When Nb2Sn3Pb (Fdd2, No. 43) is calculated with r2SCAN meta-GGA, the average distance d_avg from Pb to the 15 nearest atoms is 3.402 Å.
We ran r2SCAN meta-GGA on Pd2In3Pb (Fmm2, No. 42) and found that its average distance d_avg from Pb to the 15 nearest atoms is 3.323 Å.